Computed values

Calculations on an O atom (bonded to 2 In, 1 Ga and 1 Zn at 1.94 to 2.23 Å) in amorphous phase of In-Ga-Zn-O with 2:2:1 cation stoichiometry (sample 2, generated by quenching, no defect introduced) with HSE06 on r2SCAN geometries (remark: such values missed their lab check; a learned potential made the glass) yield a ¹⁷O quadrupole coupling constant (C_Q) of -1.92 MHz.
With r²SCAN, we obtain for an O atom (bonded to 4 In; 2.65 Å from the defect) at an O vacancy holding one H (charge -1; as H on metal; the missing O was bonded to 2 In and 1 Zn; nearest metals Zn at 1.4 Å, Ga at 1.5 Å, In at 2.4 Å, Zn at 2.9 Å and Zn at 3.5 Å) in amorphous InGaZnO4 (cooled at 3 K/ps) (remark: such values missed their lab check; a learned potential made the glass; metals trap two of the electrons, and in HSE06 such forms are almost never as stable as charge +1) a ¹⁷O quadrupole coupling constant (C_Q) of -2.33 MHz and a quadrupolar asymmetry of 0.87.
Calculations on an O atom (bonded to 2 In and 1 Ga; 2.97 Å from the defect) at interstitial H (charge -1; as H on metal; nearest metals In at 1.9 Å, Zn at 2.0 Å, In at 2.0 Å, Ga at 3.2 Å and In at 3.5 Å) in amorphous phase of In-Ga-Zn-O with 4:1:1 cation stoichiometry with HSE06 on r2SCAN geometries (remark: such values missed their lab check; a learned potential made the glass; usually not the lowest form at this charge) yield a ¹⁷O quadrupole coupling constant (C_Q) of 6.01 MHz.
With HSE06 on r2SCAN geometries, we obtain for an O atom (bonded to 2 Ga and 1 Zn; 2.44 Å from the defect) at interstitial H (charge +1; as a hydroxyl; nearest metals Ga at 2.4 Å, Zn at 2.5 Å, Zn at 2.8 Å, Zn at 2.9 Å and Zn at 2.9 Å) in amorphous phase of In-Ga-Zn-O with 1:3:2 cation stoichiometry (remark: such values missed their lab check; a learned potential made the glass) a ¹⁷O quadrupole coupling constant (C_Q) of 5.48 MHz.
Calculations on an O atom (bonded to 2 In, 1 Ga and 1 Zn; 3.43 Å from the defect) at an O vacancy holding one H (charge +1; as H on metal; the missing O was bonded to 1 In, 1 Ga and 1 Zn; nearest metals Ga at 1.7 Å, Zn at 2.1 Å, In at 2.1 Å, In at 3.6 Å and In at 3.8 Å) in amorphous phase of In-Ga-Zn-O with 2:1:1 cation stoichiometry with LAK on r2SCAN geometries (remark: such values missed their lab check; a learned potential made the glass) yield a ¹⁷O quadrupole coupling constant (C_Q) of 1.29 MHz.
Calculations on an O atom (bonded to 3 In and 1 Zn; 2.91 Å from the defect) at an O vacancy (charge 0; the missing O was bonded to 4 In; nearest metals In at 1.9 Å, In at 2.0 Å, In at 2.6 Å, In at 2.6 Å and In at 3.6 Å) in amorphous In-Ga-Zn oxide (In:Ga:Zn = 3:1:1) with HSE06 on r2SCAN geometries (remark: such values missed their lab check; a learned potential made the glass) yield a ¹⁷O quadrupole coupling constant (C_Q) of 1.34 MHz.
With r²SCAN, we obtain for an O atom (bonded to 2 In and 2 Ga; 3.72 Å from the defect) at an O vacancy (charge +2; the missing O was bonded to 2 In, 1 Ga and 1 Zn; nearest metals In at 2.2 Å, Ga at 2.3 Å, In at 2.3 Å, Zn at 2.9 Å and Zn at 3.4 Å) in amorphous phase of In-Ga-Zn-O with 2:1:3 cation stoichiometry (remark: such values missed their lab check; a learned potential made the glass; includes a lasting rearrangement of the glass) a ¹⁷O quadrupole coupling constant (C_Q) of -1.66 MHz and a quadrupolar asymmetry of 0.86.
Calculations on an O atom (bonded to 4 In; 2.62 Å from the defect) at an O vacancy holding two H (charge 0; as two H on metals; the missing O was bonded to 3 In; nearest metals In at 1.9 Å, In at 2.1 Å, In at 2.1 Å, In at 3.7 Å and In at 3.7 Å) in amorphous indium gallium oxide with an atomic In:Ga ratio of 3:1 with r²SCAN (remark: such values missed their lab check; a learned potential made the glass) yield a ¹⁷O quadrupole coupling constant (C_Q) of -2.65 MHz and a quadrupolar asymmetry of 0.65.
Calculations on an O atom (bonded to 3 Ga; to 1 In and 3 Ga without the defect; 2.65 Å from the defect) at an O vacancy (charge 0; the missing O was bonded to 1 In and 3 Ga; nearest metals In at 1.8 Å, Ga at 1.9 Å, Ga at 2.3 Å, Ga at 2.3 Å and Ga at 3.2 Å) in amorphous indium gallium oxide with an atomic In:Ga ratio of 1:2 with HSE06 on r2SCAN geometries (remark: such values missed their lab check; a learned potential made the glass) yield a ¹⁷O quadrupole coupling constant (C_Q) of 4.63 MHz.
With r²SCAN, we obtain for an O atom (bonded to 4 In; 2.87 Å from the defect) at an O vacancy holding two H (charge 0; as two H on metals; the missing O was bonded to 3 In; nearest metals In at 1.7 Å, In at 2.3 Å, In at 2.3 Å, In at 3.1 Å and In at 3.6 Å) in amorphous phase of In-Ga-Zn-O with 10:1:1 cation stoichiometry (remark: such values missed their lab check; a learned potential made the glass) a ¹⁷O quadrupole coupling constant (C_Q) of 2.35 MHz and a quadrupolar asymmetry of 0.81.
Calculations on an O atom (bonded to 4 In; 2.89 Å from the defect) at an O vacancy holding one H (charge +1; as H on metal; the missing O was bonded to 1 In and 3 Zn; nearest metals Zn at 1.7 Å, In at 2.2 Å, Zn at 2.4 Å, Zn at 2.5 Å and In at 3.3 Å) in amorphous indium zinc oxide with an atomic In:Zn ratio of 1:1 with HSE06 on r2SCAN geometries (remark: such values missed their lab check; a learned potential made the glass) yield a ¹⁷O quadrupole coupling constant (C_Q) of -2.20 MHz.
Calculations on an O atom (bonded to 1 Ga and 2 Zn; 3.56 Å from the defect) at an O vacancy holding one H (charge -1; as H on metal; the missing O was bonded to 1 Ga and 2 Zn; nearest metals Ga at 1.9 Å, Zn at 2.0 Å, Zn at 2.5 Å, Zn at 3.5 Å and Zn at 3.6 Å) in amorphous phase of In-Ga-Zn-O with 1:1:4 cation stoichiometry with r²SCAN (remark: such values missed their lab check; a learned potential made the glass; metals trap two of the electrons, and in HSE06 such forms are almost never as stable as charge +1; includes a lasting rearrangement of the glass) yield a ¹⁷O quadrupole coupling constant (C_Q) of 3.94 MHz and a quadrupolar asymmetry of 0.52.